Crystal; Space group; Theory; Result
Mg3Au2Ga4; C2/m; DFT-r2SCAN; "450 nm reflectance 68 %; 550 nm reflectance 68 %; 633 nm reflectance 68 %; 650 nm reflectance 68 %"
orthorhombic CaYCu2; No. 38; DFT-r2SCAN; "CIE L* 83; CIE a* 0.00; CIE b* 13; CIE 1976 a,b chroma 13"
trigonal SrMgRh2Ga2; No. 164; DFT-r2SCAN; "unsigned quadrupole coupling constant (QCC) of Mg 7.92 MHz; frequency of the uppermost Mg NQR line 2.38 MHz; principal EFG component V_zz at the Rh site -1.83 ×10²¹ V/m²; electric field gradient asymmetry η at the rhodium nucleus 0.00; principal EFG component V_zz at the Ga site 3.29 ×10²¹ V/m²; electric field gradient asymmetry η at the gallium nucleus 0.00"
monoclinic InAl2As3; No. 9; r2SCAN+rVV10; "number of 4p electrons per arsenic atom in filled states 3.9; VBM-referenced center of mass of the occupied As 4p partial DOS -2.54 eV"